Computed values

[rVV10] PtHf2Se4Te2 in No. 156: lowest q = 0 optical phonon frequency ν_opt (minus sign if imaginary) = 18.39 1/cm
[PET-MAD-S 1.6 (machine-learned potential)] AgCs2F3 in No. 71: ΔH_f = -2.23 eV/atom
[PET-OMat-S (machine-learned potential)] ordered In0.2Al0.8P0.8As0.2 in No. 160: ΔH_f = -0.50 eV/atom
[PET-OMAD-S+D3(BJ) (machine-learned potential)] HfMgBaSe4 in No. 125 (remark: without LO-TO splitting): highest-frequency Γ mode without LO–TO splitting = 337 1/cm
[OFR2] Ga2PN in No. 123, -2.4% biaxial strain in the (001) plane: volume = 12.8 Å^3/atom
[PBEsol] CuMoFr2I6 in No. 225, at 0.5 GPa (remark: not the ground state): lowest q = 0 optical phonon frequency ν_opt (minus sign if imaginary) = 16.36 1/cm
[PBEsol] ordered RbKSe0.5S0.5 in No. 31, -1% biaxial strain in the (010) plane: E(ε) − E(0) = 0.804 meV atom⁻¹, mean in-plane normal stress in the tension-positive convention = -0.393 GPa
[PBEsol] TaWRu4Rh2 in P4/mmm: electronic density of states near the Fermi level (within about 0.2 eV) = 0.833 states/eV per atom, G_H = 170.3 GPa, VRH Young's modulus = 432.9 GPa, C11 = 571.8 GPa, C12 = 130.3 GPa, C13 = 243.5 GPa